First-principles data

α-quartz GeO2, interstitial palladium (Pd_i) diffusion, charge state 0 / RPA+ on HSE06's orbitals (remark: this method missed its lab check) / migration barrier (along [0 0 1]) 0.37 eV
(0 1 0) BaDy2NiO5 surface (Immm), top layer 2 O, then BaDy2NiO, from the bulk band edges / r2SCAN+U (remark: 4f levels left out) / electron affinity 2.86 eV
Ca5V3O13 (P63/m), neutral vacant calcium site, under Ca-rich growth conditions, lattice site 4f (1/3, 2/3, 0.0) / DFT (r2SCAN) / unrelaxed formation energy 12.11 eV / change of net moment 0.0 μB
Pd8Te (I4/mmm), dilute-limit Sn incorporation / DFT (r2SCAN) (remark: it replaces Te; with a chemical potential of -1.25 eV for the replaced atom) / heat of solution from its element -2.29 eV
WOF4 (I4), nitrogen substitutional on oxygen, at the defect's most favorable μ limit / r2SCAN+rVV10 with HSE06 band edges (remark: further charges may be stable) / formation energy with Fermi level in mid gap 2.42 eV
Cu9Ga4 (P-43m), dilute-limit Mn incorporation / DFT (r2SCAN) (remark: it replaces Cu; with a chemical potential of -0.11 eV for the replaced atom) / heat of solution from its element 0.02 eV
spinel Y2MgS4, lithium substitutional on magnesium, at the defect's most favorable μ limit / r2SCAN with HSE06 band edges (remark: further charges may be stable) / formation energy with Fermi level in mid gap 0.36 eV
(11-20) Pb2ZrTiO6 surface (R3m), top layer O, then a half-occupied layer of O and Pb2ZrTiO2 / DFT (r2SCAN) / surface energy 0.88 J/m2
chalcostibite CuSbS2 (Pnma), interstitial Sb / r2SCAN+rVV10 with HSE06 band edges (remark: further charges may be stable) / emission width at 300 K (hole capture at charge -1) 0.25 eV
anatase TiO2, oxygen vacancy diffusion, charge state +2 / CCSD(T) embedded in RPA+ (remark: It builds on HSE06, in which r2SCAN's saddle lies below its minimum, so those structures may not suit this method either; not checked against measurements) / migration barrier (one hop, over the shortest distance, 2.46 Å) 0.08 eV
cubic Sc2O3 (Ia-3), nitrogen substitutional on oxygen adjacent to a silicon substitutional on scandium / DFT (r2SCAN) / binding energy (positive if they attract) (N_O(-1) + Si_Sc(-1) → N_O–Si_Sc(-2)) 0.48 eV
La2Ti2SiO9 (C2/m), La vacancy, site 4i at 0.11 0 0.69, in the growth that favours it most / r2SCAN with HSE06 band edges / formation energy with Fermi level in mid gap 3.39 eV